Computed values

GdScO3 (110) [Pnma]/WSe2 (0001) [P6_3/mmc] by r²SCAN+rVV10 with HSE06 band edges (remark: 4f levels left out) -> valence band offset ΔEv (positive if lower in WSe2) -1.17 eV, conduction band offset ΔEc (positive if lower in WSe2) 3.69 eV
In2Ca6O (space group Fm-3m) by r2SCAN -> formation energy per atom -1.01 eV/atom
Mn3Ga (001) [I4/mmm] on a MoS2 (0001) [P6_3/mmc] substrate by r²SCAN+rVV10 with HSE06 band edges (remark: this method failed a lab check: a barrier's change between two metals on one substrate) -> barrier height ΦBn 0.649 eV, barrier height ΦBp 0.797 eV
BaCu2Se2 (101) [Pnma]/Sb2Te3 (0001) [R-3m] junction by r²SCAN+rVV10 -> separation work 0.404 J m-2, minimum distance across the interface d_min 2.65 angstrom, interface dipole barrier 0.0767 eV
ZrOS (100) [P2_13]/SrTiN2 (001) [P4/nmm] by r²SCAN+rVV10 with HSE06 band edges -> valence band offset ΔEv (positive if lower in SrTiN2) -0.154 eV, conduction band offset ΔEc (positive if lower in SrTiN2) 1.41 eV
defect chalcopyrite ZnGa2Te4 (space group I-4) by r²SCAN+rVV10 -> elastic shear modulus 23 GPa, Young's modulus E 58 GPa
Al (111) [Fm-3m]/Ca2Si (001) [Pnma] junction by r²SCAN+rVV10 -> minimum distance across the interface d_min 2.51 angstrom, interface dipole barrier 1.43 eV
In0.3125Al0.6875As/InAs0.375P0.625 on In0.5625Al0.4375As(001) by HSE06 + SOC -> conduction band offset ΔEc (positive if lower in In0.3125Al0.6875As) -0.664 eV, valence band offset ΔEv (positive if lower in InAs0.375P0.625) -0.0569 eV, calculated band gap Eg of In0.3125Al0.6875As 1.67 eV, calculated band gap Eg of InAs0.375P0.625 0.953 eV
In (101) [I4/mmm]/Zr3Al3C5 (0001) [P6_3/mmc] junction by r²SCAN+rVV10 -> separation work 1.83 J m-2, minimum distance across the interface d_min 2.77 angstrom, V_CPD 1.18 eV
MoO2 (10-1) [P2_1/c]/TiAl (101) [P4/mmm] junction by r²SCAN+rVV10 -> separation work 3.58 J m-2, minimum distance across the interface d_min 1.90 angstrom, V_CPD 0.389 eV
GeAsSe (001) [Pnna]/HfO2 (001) [Pbca] junction by r²SCAN+rVV10 -> separation work 0.371 J m-2, minimum distance across the interface d_min 2.77 angstrom, interface dipole barrier -1.19 eV
TiAl3 (001) [I4/mmm]/TiC (100) [Fm-3m] junction, fit 2 by r²SCAN+rVV10 -> separation work 2.98 J m-2, minimum distance across the interface d_min 2.06 angstrom, V_CPD -0.396 eV
Ta (110) [Im-3m] on a Ge (100) [Fd-3m] substrate, fit 3 by r²SCAN+rVV10 with HSE06 band edges (remark: this method failed a lab check: a barrier's change between two metals on one substrate) -> barrier height ΦBn 0.579 eV, barrier height ΦBp 0.0923 eV [observed: Ta on Ge: Schottky barrier for electrons 0.552 eV (n-type, sputtered, no nitrogen)]
HfNI/PbBi2Te4 bilayer by r²SCAN+rVV10 -> adhesion energy 14.1 meV/Å², van der Waals gap 3.74 angstrom, interfacial dipole step ΔV -0.0925 eV
Ca2SnO4 (101) [Pbam]/GaAs (110) [F-43m] junction by r²SCAN+rVV10 -> separation work 0.863 J m-2, minimum distance across the interface d_min 1.88 angstrom, interface dipole barrier -1.93 eV
TlSe (110) [I4/mcm]/AlInAs2 (100) [P-4m2] [zincblende (110)] junction by r²SCAN+rVV10 -> separation work 0.624 J m-2, minimum distance across the interface d_min 2.51 angstrom, interface dipole barrier -1.15 eV
P63/mmc LiO(0001) on Pn-3m Cu2O(111) by r²SCAN+rVV10 with HSE06 band edges -> valence band offset ΔEv (positive if lower in Cu2O) -0.179 eV, conduction band offset ΔEc (positive if lower in Cu2O) 2.23 eV
Cu3Au (111) on Ti-terminated 211 MAX-structured Ti2SC (0001) by r²SCAN+rVV10 -> ideal work of separation (W_sep) 4.04 J m-2, work of adhesion Wad (at most 2γ_metal) 3.26 J m-2, contact angle 0 °, interlayer distance at the interface 2.30 angstrom
La2AlSb4 (space group P-4m2) by r²SCAN+rVV10 -> magnetic moment 0.00 Bohr magnetons per atom
ZrH2 (101) [I4/mmm] on a Ba3P4 (010) [Fdd2] substrate by r²SCAN+rVV10 with HSE06 band edges (remark: this method failed a lab check: a barrier's change between two metals on one substrate) -> barrier height ΦBn 0.205 eV, barrier height ΦBp 0.865 eV
Bi2Te2S/BiOBr bilayer by HSE06 with r²SCAN's spin-orbit shift -> calculated band gap Eg of BiOBr 3.08 eV
Ge (100) [Fd-3m]/NaInS2 (10-14) [R-3m] by r²SCAN+rVV10 with HSE06 band edges -> valence band offset ΔEv (positive if lower in NaInS2) 2.46 eV, conduction band offset ΔEc (positive if lower in NaInS2) 0.324 eV
CuSe2 (010) [Pnnm] on a ZrO2 (110) [Fm-3m] substrate by r²SCAN+rVV10 with HSE06 band edges (remark: this method failed a lab check: a barrier's change between two metals on one substrate) -> barrier height ΦBn 3.92 eV, barrier height ΦBp 1.07 eV
IrGe (101) [Pnma]/TaNi2 (001) [I4/mmm] junction by r²SCAN+rVV10 -> separation work 4.02 J m-2, minimum distance across the interface d_min 2.25 angstrom, V_CPD -0.140 eV
CeO2 (111) [Fm-3m]/Cs2TeCl6 (111) [Fm-3m] junction by r²SCAN+rVV10 -> separation work 0.371 J m-2, minimum distance across the interface d_min 3.34 angstrom, interface dipole barrier 0.716 eV
Ta (110) [Im-3m]/BeTe (110) [F-43m] junction by r²SCAN+rVV10 -> minimum distance across the interface d_min 2.52 angstrom, interface dipole barrier 0.658 eV
PbTe (110) [Fm-3m]/GdScO3 (001) [Pnma] by r²SCAN+rVV10 with HSE06 band edges (remark: 4f levels left out) -> valence band offset ΔEv (positive if lower in GdScO3) 2.48 eV, conduction band offset ΔEc (positive if lower in GdScO3) -3.42 eV
ScAlN2 (010) [Pmc2_1] [wurtzite (10-10)]/AgYTe2 (001) [P-42_1m] by r²SCAN+rVV10 with HSE06 band edges -> valence band offset ΔEv (positive if lower in AgYTe2) -1.35 eV, conduction band offset ΔEc (positive if lower in AgYTe2) 1.42 eV
Sc4In2O (space group I4/mmm) by r2SCAN -> relative mass increase Δm/m0 for the first Al uptake step 16.9 %
InP (111)A [F-43m]/Bi2Te2Se (0001) [R-3m] junction, fit 2 by r²SCAN+rVV10 -> separation work 0.389 J m-2, minimum distance across the interface d_min 3.15 angstrom, interface dipole barrier 0.305 eV
amorphous Zr0.9Si0.1O2 on 4H-SiC by r²SCAN with hybrid band edges (remark: a learned potential made the glass) -> valence band offset ΔEv (positive if lower in Zr0.9Si0.1O2) 2.33 eV
TaN (10-11) [P-62m]/TiSi2 (111) [Fddd] junction by r²SCAN+rVV10 -> separation work 2.30 J m-2, minimum distance across the interface d_min 1.81 angstrom, V_CPD -0.513 eV